r²SCAN predicts that a Na interstitial defect in cubic yttrium oxide (remark: this charge state isn't settled) has a nearest-neighbour distance dNN of Na (neighbour: O), charge -1 of 2.29 angstrom.
DD-RSH-CAM predicts that Na on the Pb site in tetragonal lead titanate has a nearest-neighbour distance dNN of Na (neighbour: O), charge -1 of 2.41 angstrom and a Na off-site displacement, q = -1 of 0.16 angstrom.
r²SCAN predicts that a Na interstitial defect in ordered Hf0.5Zr0.5O2 in P2_1 (ordered alloy) has a nearest-neighbour distance dNN of Na (neighbour: O), charge 0 of 2.00 angstrom.
DD-RSH-CAM gives Na on In's site in bixbyite In2O3 in Ia-3 (on the 24d site with 6 O neighbours at a mean 2.19 Å) (remark: this charge state isn't settled) a nearest-neighbour distance dNN of Na (neighbour: O), charge 0 of 2.23 angstrom, a Na off-site displacement, q = 0 of 0.19 angstrom, a nearest-neighbour distance dNN of Na (neighbour: O), charge -2 of 2.27 angstrom and a Na off-site displacement, q = -2 of 0.02 angstrom.
r²SCAN predicts that Na on the Si site in sinoite (disilicon dinitride oxide) (remark: this charge state isn't settled) has a nearest-neighbour distance dNN of Na (neighbour: O), charge +3 of 2.20 angstrom, a Na off-site displacement, q = +3 of 2.48 angstrom, a nearest-neighbour distance dNN of Na (neighbour: O), charge +1 of 2.13 angstrom, a Na off-site displacement, q = +1 of 3.01 angstrom, a nearest-neighbour distance dNN of Na (neighbour: O), charge -2 of 1.98 angstrom and a Na off-site displacement, q = -2 of 0.49 angstrom.
DD-RSH-CAM predicts that Na on the Ba site in tetragonal barium titanate (remark: the perfect host is probably unstable at 0 K) has a nearest-neighbour distance dNN of Na (neighbour: O), charge +1 of 2.29 angstrom, a Na off-site displacement, q = +1 of 0.25 angstrom, a nearest-neighbour distance dNN of Na (neighbour: O), charge -1 of 2.46 angstrom and a Na off-site displacement, q = -1 of 0.40 angstrom.